DFT results

At the rev-vdW-DF2//r²SCAN+rVV10 level, the reaction Br* + H* → HBr(g) (recombinative desorption) at two bonded surface atoms (Si-Br and Ge-H) on otherwise hydrogen-terminated Si(110) surface (1.25 nm² cell) (remark: r2SCAN+rVV10 missed its lab check on barriers) shows a barrier height of 2.11 eV, an Ea,rev (from adsorbed products) of 0.02 eV and an energetic span of the reaction path, desorption included (largest rise from any state to a later one) of 2.40 eV.
According to HSE06, a Si dangling bond (backed by two Si and one O) near the interface of HfO2/SiO2 on Si(001) (0.6 Å into the Si from interface 1, the upper (001) face of Si against SiO2) (remark: one site in one model; one charge is only metastable; this method failed its lab check) has an energy of the 0/-1 charge transition level above the valence-band maximum of silicon of 1.35 eV, an EC − Et (0/-1, Si) of -0.23 eV, an Et − Ev (0/-1), a-SiO2 of 5.31 eV, a depth of the (0/-1) defect level below the conduction band edge of amorphous SiO2 of 2.16 eV, an Et − Ev (0/-1), a-HfO2 of 4.55 eV and a depth of the (0/-1) defect level below the conduction band edge of amorphous HfO2 of 1.00 eV.
According to ωB97M-V/SMD//B3LYP-D4, the third transition state in the aqueous cleavage of the Si-N bond of Si(NH2)F2-NH2 (a cluster model of silicon nitride) by acid hydrolysis with H3O⁺ (3 further explicit waters, etchant at 1 mol/L, associative path; at this point: H transfer) has a Si(central)–N(leaving) Wiberg index of 0.66, an intrinsic atomic orbital partial charge on the central silicon atom of 1.95 e and an intrinsic atomic orbital (IAO) charge of the departing nitrogen of -0.94 e.
At the r2SCAN level, an O atom (bonded to 3 In; 3.40 Å from the defect) at an O vacancy holding one H (charge +1; as H on metal; the missing O was bonded to 3 In and 1 Ga; nearest metals Ga at 1.9 Å, In at 2.2 Å, In at 2.4 Å, In at 2.5 Å and Ga at 3.4 Å) in amorphous In-Ga-Zn-O (In:Ga:Zn = 2:1:2) (remark: such values missed their lab check; a learned potential made the glass) shows a C_Q (e²qQ/h) of ¹⁷O of 5.52 MHz and an EFG asymmetry parameter η of 0.15.
At the rev-vdW-DF2 level, Ru(acac)2 adsorbed on Ru/Si-terminated CsCl-type RuSi(110) (acac: acetylacetonate) shows a Bader net charge Q_ads of -0.38 e, a work function change upon adsorption at one adsorbate per 1.7 nm² of -1.19 eV and a highest-frequency harmonic mode of the adsorbate of 3061 1/cm.
According to HSE06 ΔSCF on r²SCAN+rVV10 geometries, a C atom (in C9H23Al2O2; bonded to H, O and 2 C; one of 2 alike) of the adsorbed product of the step O-SiMe3* + [AlMe2(OiPr)]2 → O-Al2Me3(OiPr)2* + SiMe4 (earlier: SiMe3(NMe2) binds at O-H and loses NMe2 as HNMe2) on α-cristobalite SiO2(101) surface with 4.9 single silanol groups per nm² (coverage 0.61 per nm²) (remark: not checked against measurements; the product may have lower forms) has a core-level C 1s binding-energy shift (relative to C bonded to H, O and 2 C in gaseous [AlMe2(OiPr)]2) of -0.21 eV.
According to B2GP-PLYP-D3(BJ)//ωB97X-D3(BJ), the gas-phase dissociative ionization e⁻ + ZrCl3(OiPr) → ZrCl2(OiPr) + Cl⁺ + 2 e⁻ (remark: not checked against measurements) has a thermochemical threshold at 0 K of 17.95 eV.
At the rev-vdW-DF2 level, CH3N* dissociation to CH3* + N* on the Ti5Si3(0001) surface exposing both Si and Ti (remark: the program warned about an electronic state) shows a stretched C-N bond length in the TS geometry (bond breaking) of 2.08 Å, a magnitude of the TS imaginary frequency with the slab atoms held fixed of 499 1/cm, a transition-state net Bader charge of the adsorbate of -1.37 e and a ΔZPE‡ (forward) of -0.12 eV.
According to RPBE//r²SCAN+rVV10, the etch step (*Si)2(*SiCl)Si• + HF(g) → (*Si)2(*SiCl)SiF + H(g) (the dangling bond taking F from HF) on Si(100)-2×1 with the dangling bond of every dimer atom saturated by one Cl (1.18 nm² cell) (remark: not checked against measurements) has a ΔE_rxn with reactants and products at infinite separation of 0.44 eV.
At the r²SCAN+rVV10//rev-vdW-DF2 level, the reaction 5/2 TiSi(s) + SiHCl3(g) → 7/4 TiSi2(s) + 3/4 TiCl4(g) + 1/2 H2(g) (remark: this method missed its lab check, putting depositions too far uphill) shows a ΔE_elec of reaction of -0.23 eV, a reaction free energy at 200 °C with each gas at 1 bar of -0.43 eV, a reaction free energy at 300 °C with each gas at 1 bar of -0.46 eV and a reaction free energy at 400 °C with each gas at 1 bar of -0.50 eV.
According to HSE06 on r²SCAN geometries, an O atom (bonded to 1 In and 3 Zn; 3.27 Å from the defect) at an O vacancy (charge +2; the missing O was bonded to 1 Ga and 3 Zn; nearest metals Ga at 2.1 Å, Zn at 2.4 Å, Zn at 2.4 Å, Zn at 2.6 Å and Zn at 2.9 Å) in amorphous In-Ga-Zn oxide (In:Ga:Zn = 1:3:6) (remark: such values missed their lab check; a learned potential made the glass; includes a lasting rearrangement of the glass) has a C_Q (e²qQ/h) of ¹⁷O of 2.08 MHz.
According to LAK on r²SCAN geometries, an In atom (bonded to 6 O; 3.30 Å from the defect) at interstitial H (charge -1; as H on metal; nearest metals Zn at 1.7 Å, Ga at 1.9 Å, In at 3.0 Å, In at 3.3 Å and Zn at 3.4 Å) in amorphous InGaZnO4 (remark: such values missed their lab check, which had only other elements; a learned potential made the glass; usually not the lowest form at this charge) has a ¹¹⁵In quadrupolar coupling constant C_Q of -203 MHz.